Computed values

## polar o-phase (Pca21) Hf₀.₅Zr₀.₅O₂ (010) film with 6 layers of metal ions and vacuum on both sides, polar axis c, Hf and Zr in alternate planes, 2×1 cell, bare, doped with 2 La for Hf and 1 O vacancy per 53 Å² cell, dopants in the second cation layer
r2SCAN+rVV10 results
remark: this method missed its lab check; includes a move of the O vacancy to the surface; the doped film is only metastable with the dopants in the middle
dopant segregation energy (mid-film reference, negative when segregation is favored): -0.040 eV per La